{"compound": "S-exchanged, initially bare w-ZnO(10-10) (8.9 O nm⁻² replaced)", "system": "cell area 1.34 nm²", "method": "r2SCAN+rVV10", "remark": "a rebuilt layer, which a real surface needn't reach", "back-bond scission count per cell": 1}
{"compound": "amorphous SiO2 surface bearing 4.1 OH groups per nm²", "system": "reaction O-H* + MoCl5 → O-MoCl4* + HCl at a full inhibitor layer of 1,3-diisopropylimidazol-2-ylidene (bound by IiPr + H* → C9H17N2*; 0.7 per nm²), supercell area of 1.45 nm²", "method": "r2SCAN+rVV10", "remark": "not checked against measurements; one patch of a glass that a learned potential made; the slab has a lower form", "reaction energy from the separated reactants to the adsorbed products [eV]": -1.38, "ΔE_rxn (separated reactants → separated products) [eV]": -0.80}
{"compound": "NbC (niobium carbide)", "space_group": "Fm-3m, cubic", "system": "vacancy-assisted ruthenium migration, on the Nb sublattice, in a pair with one Nb vacancy", "method": "r2SCAN", "remark": "not checked against measurements; activation energies built on it missed their lab check", "migration barrier in all three dimensions [eV]": 4.26, "maximum saddle-point energy of the dopant-moving jumps, with the lowest dopant–vacancy pair as zero [eV]": 2.93}
{"compound": "free-standing (211) slab of antipolar orthorhombic (Pbca) ZrO2 with 5 cation layers", "system": "indices based on a 10.1 × 5.3 × 5.1 Å unit cell, bare surfaces", "method": "one-shot HSE06 on r2SCAN+rVV10 orbitals and geometries", "remark": "not checked against measurements; the k-mesh can miss a band edge", "Eea relative to the bulk conduction-band edge (mean of both sides) [eV]": 2.62}
{"compound": "isolated GaN(11-20) slab of 10 cation planes built from the P6_3mc wurtzite phase", "system": "double-sided HCl adsorption, 1 per side per 29 Å² cell", "method": "one-shot HSE06 on r2SCAN+rVV10 orbitals and geometries", "remark": "this method missed its lab check; sensitive to the arrangement of H; the k-mesh can miss a band edge", "average bulk-referenced IP of the two surfaces [eV]": 7.74}
{"compound": "CuAu-I GaAlAs2", "system": "scandium incorporated on the aluminum sublattice (ScAl), ordered compound, μi set to the pure elements", "method": "r2SCAN with HSE06 band edges", "remark": "not checked against measurements", "defect formation energy at mid-gap [eV]": -0.36, "ground-state defect charge for EF − EV = Eg/2 [e]": 0.00}
{"compound": "InGaZnO4 in the amorphous phase", "system": "O atom (bonded to 1 In and 2 Ga; 3.24 Å from the defect) at an O vacancy (charge +2; the missing O was bonded to 2 Ga and 1 Zn; nearest metals Zn at 1.9 Å, Ga at 2.1 Å, Ga at 2.7 Å, In at 3.6 Å and Ga at 3.8 Å)", "method": "r2SCAN", "remark": "such values missed their lab check; a learned potential made the glass; includes a lasting rearrangement of the glass", "oxygen-17 quadrupolar coupling C_Q [MHz]": 6.33, "ηQ": 0.12}
{"compound": "gaseous nPrSH", "system": "name: 1-propanethiol", "method": "ωB97M-V//ωB97X-D3(BJ)", "remark": "not checked against measurements; the ion is at best metastable", "AEA (anion consists of loosely bound fragments) [eV]": -0.67}
{"compound": "amorphous multicomponent oxide with In, Ga and Zn cations in a mole ratio of 1:3:6", "system": "O atom (bonded to 1 Ga and 2 Zn; 2.60 Å from the defect) at an O vacancy holding two H (charge +2; as one H on metal and a hydroxyl; the missing O was bonded to 1 In, 1 Ga and 2 Zn; nearest metals Ga at 1.9 Å, Zn at 2.0 Å, Zn at 2.2 Å, In at 3.1 Å and Ga at 3.5 Å)", "method": "r2SCAN", "remark": "not checked against measurements; a learned potential made the glass; without the cell's charged background, about 0.2 eV higher per unit of positive charge; with the core hole its sign may differ", "initial-state O 1s core-level binding energy shift relative to the O average in the defect-free film [eV]": -0.40, "defect-induced initial-state shift in the O 1s binding energy of the same atom [eV]": 0.02}
{"compound": "gas-phase reaction AlCl2(NH2) → AlCl2 + NH2", "method": "PBE0-D3(BJ)", "remark": "not checked against measurements", "bond-breaking enthalpy at 298 K [kJ mol⁻¹]": 428.6, "reaction entropy at 298 K and 1 bar [J/(mol K)]": 162}
{"compound": "CH2NH adsorbed on the ScSi (010) face terminated by scandium and silicon (c axis shortest, b axis longest)", "method": "rev-vdW-DF2", "ΔZPE_ads [eV]": -0.03, "q_ads (Bader) [e]": -1.10, "ΔΦ (after minus before adsorption) at one adsorbate per 1.16 nm² [eV]": 0.29, "ω_max of the adsorbate (harmonic) [cm-1]": 3403}
{"compound": "the reaction CH2NH2* → CH2* + NH2* on Ir(111)", "method": "harmonic transition-state theory on r2SCAN+rVV10//rev-vdW-DF2", "remark": "the same calculation in rev-vdW-DF2 missed its lab check on barriers", "log10 k_fwd (s⁻¹) at 200 °C": -5.7, "log10 k_fwd (s⁻¹) at 300 °C": -2.2, "log10 k_fwd (s⁻¹) at 400 °C": 0.2, "log₁₀(k_−1/s⁻¹), reverse step, per site with θ = 1 for each reacting adsorbate, T = 300 °C": -1.0}
{"compound": "diffusion of the Si self-interstitial in bulk tetragonal MoSi2", "method": "PBEsol", "remark": "the same calculation in r2SCAN missed its lab check", "diffusion barrier [eV]": 0.41}
{"compound": "the gas-phase dissociation Ni(CO)2 → Ni(CO) + CO", "method": "PBE0-D3(BJ)//ωB97X-D3(BJ)", "remark": "not checked against measurements", "D_0 [eV]": 1.95}
{"compound": "gaseous Fe(CO)2(NO)2", "system": "name: dicarbonyldinitrosyliron", "method": "ωB97M-V//ωB97X-D3(BJ)", "remark": "spin-contaminated", "N 2p character of the added electron's orbital in the geometry-optimised anion [%]": 55, "O 2p character of the added electron's orbital in the geometry-optimised anion [%]": 43, "r.m.s. radius of the attached electron's orbital in the geometry-optimised anion [Å]": 2.3}
{"compound": "elementary step cyclo[C(CH3)CH2CH2CH2CH2]* → cyclo[C(CH3)CH2CH2CH2CH]* + H* on the Pt(111) surface", "method": "rev-vdW-DF2", "remark": "this method missed its lab check", "energy barrier for the surface reaction from the adsorbed initial state [eV]": 0.52}
{"compound": "a-HfO2/a-SiO2 interface with a nearby oxygen vacancy", "system": "2.0 Å into the amorphous HfO2 from interface 1, total charge +2, reaction: H in the O vacancy + H on a nearby anion → the vacancy + H2", "method": "r2SCAN + harmonic transition-state theory", "remark": "one path at one site in one model; may include a change elsewhere in the stack; only H's modes are counted; no tunnelling; not checked against measurements", "KIE (kH/kD) of the forward reaction at 125 °C": 3.2, "KIE (kH/kD) of the forward reaction at 400 °C": 2.2}
{"compound": "a free-standing (111) film of 5 cation layers cut from polar orthorhombic (Pca21) Hf0.5Zr0.5O2", "system": "polar axis c, Hf and Zr in alternate planes, with 1 H2O taken up on each face and 1 × (H⁺ taken off on the positive face and H⁺ added on the negative face) per 45 Å² cell", "method": "r2SCAN+rVV10", "remark": "not checked against measurements", "⟨M–O⟩ bond length of 3-coordinated O at the negative polar (P⁻) termination [Å]": 2.14, "mean atoms-in-molecules (AIM) charge per O atom bonded to 3 cations at the negative (P−) polar face [e]": -1.33, "⟨M–O⟩ bond length of 4-coordinated O at the negative polar (P⁻) termination [Å]": 2.18, "mean atoms-in-molecules (AIM) charge per O atom bonded to 4 cations at the negative (P−) polar face [e]": -1.35, "mean bond distance of OH with 1 neighboring cation at the surface with negative polarization charge [Å]": 2.07, "mean q_Bader of OH bound to 1 cation (P− surface) [e]": -0.68}
{"compound": "aqueous reaction with reactants HCl and GeH2(SiH3)2 and products GeH2Cl(SiH3) and SiH4", "system": "un-ionized molecules at 1 M in pure water, without explicit solvation", "method": "LC-ωPBE-D3(BJ)/SMD//B3LYP-D4", "remark": "checked against only a few measurements", "free-energy change ΔG from reactants to products at 25 °C [kJ mol⁻¹]": -46.6}
{"compound": "CdF2 (111)", "system": "reaction Cd* + F* + Al(CH3)3(g) → Cd(CH3)* + AlF(CH3)2(g) at a top Cd atom (originally bonded to 7 F), cell area 1.50 nm²", "method": "RPBE//r2SCAN+rVV10", "remark": "not checked against measurements; a state may be metastable", "reaction energy of the ligand's uptake [eV]": -0.02}
{"compound": "gas-phase dissociative ionization e⁻ + Ni(CO)2(thf) → Ni(CO)(thf)⁺ + CO + 2 e⁻", "system": "thf: tetrahydrofuran", "method": "B2GP-PLYP-D3(BJ)//ωB97X-D3(BJ)", "remark": "not checked against measurements; the double hybrid and the other functionals disagree", "Eth (thermochemical, 0 K) [eV]": 9.15}
{"compound": "an isolated pair of neutral Fe and Bi atoms", "system": "lowest electronic state found", "method": "scalar-relativistic r2SCAN", "HOMO level at 2.4 Å separation [eV]": -4.72}
{"compound": "wurtzite-type GaN with zinc substituted on 8.33% and niobium on 4.17% of the cation sites", "system": "σ = 0, single SQS configuration, Ga42Zn4Nb2N48", "method": "PBEsol", "remark": "not checked against measurements", "static dielectric constant perpendicular to c at fixed strain": 10.89, "static dielectric constant along c at fixed strain": 12.19}
{"compound": "ligand dissociation Mo((CH3)3CN)Cl2* → MoCl2* + (CH3)3CN* on the (110) facet of Mo", "method": "r2SCAN+rVV10//rev-vdW-DF2", "remark": "this method puts whole depositions too far uphill; a bond is so stretched that an adsorbate may be little more than its pieces", "ΔE_rxn (species adsorbed separately) [eV]": -0.78}
{"compound": "SiH2Cl2 adsorbed on Si-terminated tetragonal WSi2(112)", "method": "rev-vdW-DF2", "intra-adsorbate Cl–Si bond length [Å]": 2.06, "intra-adsorbate Si–H bond length [Å]": 1.48}
{"compound": "3R-MoS2", "system": "tin incorporated on the molybdenum sublattice (SnMo)", "method": "r2SCAN+rVV10", "remark": "the spin is unsure", "number of unpaired electrons in the 0 charge state": 2, "number of unpaired electrons in the -1 charge state": 1, "number of unpaired electrons in the -2 charge state": 0.0, "local magnetic moment on the Sn atom in charge state 0, within its PAW sphere [Bohr magnetons]": 0.03, "local magnetic moment on the Sn atom in charge state -1, within its PAW sphere [Bohr magnetons]": 0.02}
{"compound": "the aqueous cleavage of the B-O bond of B(OH)F-OSi(OH)3 (a cluster model of borosilicate glass) by water (helped by H3PO4)", "system": "3 further explicit waters, etchant at 1 mol/L, associative path", "method": "ωB97M-V/SMD//B3LYP-D4", "remark": "this method missed its lab check; in ωB97M-V/SMD it lies below a neighboring minimum, so is no barrier from that side", "G_rel of the 2nd TS (H transfer, 25 °C, reference: reactants at infinite separation) [kJ mol⁻¹]": 8.1}
{"compound": "beta-Ga2O3", "system": "tellurium incorporated on the oxygen sublattice (TeO), O site with Ga coordination number 3 and average bond distance 1.91 Å, supercell moment 0 μB for charge +4, 1 μB for charge +3", "method": "r2SCAN", "remark": "the same atoms are lower as another defect; a lower electronic state was found; one charge is never the lowest (negative U); from an extrapolated curve; such values missed their lab check", "reorganisation energy λ for q = +3, starting at the q = +4 equilibrium geometry [eV]": 1.80}
{"compound": "cubic Y2O3", "space_group": "Ia-3", "system": "interstitial K", "method": "DD-RSH-CAM", "remark": "the carriers may be the host's own; a lower state may be missing; this method missed its lab check on levels", "zero-phonon line for hole capture in charge state 0 [eV]": 5.84, "Franck-Condon shift dFC for capture of a hole by a center of charge 0 [eV]": 1.33, "average phonon energy ⟨ħω⟩ for hole trapping at a defect of charge 0 [meV]": 53, "Huang–Rhys factor S (lower bound, hole capture, q = 0)": 25.2, "ΔEb (classical, nonradiative hole capture, q = 0) [eV]": 3.84, "emission peak energy for radiative hole capture in charge state 0 [eV]": 4.52}
{"compound": "gas-phase dissociative ionization e⁻ + RhCp(cod) → Rh(cod) + Cp⁺ + 2 e⁻", "system": "cod: 1,5-cyclooctadiene", "method": "PBE0-D3(BJ)//ωB97X-D3(BJ)", "remark": "not checked against measurements", "Eth (thermochemical, 0 K) [eV]": 12.12}
{"compound": "NH2 adsorbed on the Rh(111) surface precovered with 2.0 × 10^14 CH2CHCH2/cm²", "system": "A = 1.01 nm²", "method": "rev-vdW-DF2", "remark": "this method missed its lab check on clean surfaces", "formation energy relative to NH3(g) and H2(g) [eV]": -0.39, "adsorption energy relative to that on the clean surface (positive = destabilized) [eV]": 0.10}
{"compound": "clean Cu(111) surface", "system": "1,3-dimethylimidazol-2-ylidene adsorbed, 10 Pa gas pressure, 0.88 nm² cell", "method": "transition-state theory on optB88-vdW//r2SCAN+rVV10", "remark": "not checked against measurements", "lg θeq for molecular adsorption at 250 °C, with no reactions considered": 0.0}